Computed values

[r2SCAN+rVV10] restructured pre-fluorinated wurtzite ZnO(10-10) carrying F, following adsorption of 0.7 HF nm⁻², 1.34 nm² supercell (remark: a rebuilt layer, which a real surface needn't reach; from a provisional projection): bond-averaged F–Zn ICOHP for added F with 3-fold Zn coordination and at least one bonded Zn more than 0.6 Å above it = -1.12 eV, mean F–Zn bond index ICOBI for added F located more than 0.6 Å below the topmost of its 3 bonded Zn = 0.13
[ωB97M-V//ωB97X-D3(BJ)] gas-phase dissociative electron attachment e⁻ + FeCpMe(CO)2 → FeCpMe(CO)⁻ + CO (remark: not checked against measurements; the double hybrid and the other functionals disagree): thermochemical onset at 0 K = 0.14 eV
[r2SCAN on HSE06 geometries] hafnium zirconate (space group Pc), Si–W defect pair (Si_{Hf}–W_{Hf}), polar orthorhombic phase, Hf and Zr in alternate (001) planes, charge 0, spin 1, about C1 symmetry, nucleus: Zr with 7 O at 2.11 to 2.30 Å, 3.36 Å from the atom with the most spin (remark: not checked against measurements): quadrupole interaction constant eQV_zz/h for zirconium-91 = -40.5 MHz
[PBEsol on HSE06 geometries] monoclinic hafnium(IV) oxide, Si–Li defect pair (Si_{Hf}–Li_{i}), charge 0, spin 1/2, about C1 symmetry, nucleus: Hf with 7 O at 2.04 to 2.24 Å, 3.37 Å from the atom with the most spin (remark: this charge is never the stable one): spin-up minus spin-down electron count in the atom's Voronoi cell = 0.009 electrons